First-principles data

Q: What does r2SCAN+rVV10 give for a surface Pd atom (bonded to 9 Pd, and to Hf of the adsorbate; level with the adsorbate-free surface's top heavy atom; one of 3 alike) beside intact adsorbed HfCl4 on clean Pd(111) (θ = 0.95 nm⁻²)?
A: The minimum Pd–Pd bond length is 2.74 Å, the largest bond length d(Pd–Pd) is 2.77 Å and the Pd–Hf bond length to the adsorbate is 2.78 Å.